DFT results

[PBEsol] orthorhombic Mg₂CdO₃ in Immm, orthorhombic, +1.5% biaxial strain parallel to (001): effective mass of electrons = 0.25 m₀
[PBEsol] orthorhombic PtAgCuAl in Pmmm, orthorhombic, at 6 GPa: cell length a = 3.541 Å, unit cell dimension b = 3.836 Å, c-axis length = 4.042 Å, ρ = 11.90 g/cc, nearest-neighbor distance averaged over all atoms = 2.610 Å, minimum first-shell distance around Cu = 2.610 Å